Simulation summary

| Crystal | Symmetry | Case | Functional | Result |
|---|---|---|---|---|
| YCo | Cmcm, #63 | ε_[100] = -3%, uniaxial | PET-OMAD-S (machine-learned potential) | energy relative to the unstrained cell 2.141 meV/atom; uniaxial stress, positive in tension -1.046 GPa |
| Ti5Rh4Al | P4/mmm, #123 | in the Ti5Mo4Al lattice | DFT-r2SCAN | reflectance at 589 nm 45.33 %; refractive index at 589 nm 3.379; extinction coefficient at 589 nm 2.355; refractive index at 193 nm 1.068; extinction coefficient at 193 nm 2.469 |
| Co4Ni3Pd | P2/m, #10 | - | EAM (force field) | lowest optical phonon at the zone centre (negative if imaginary) 77.59 cm⁻¹ |
| Ba2ScAgO4 | P4/mmm, #123 | - | HSEsol | calculated smallest direct gap 3.291 eV |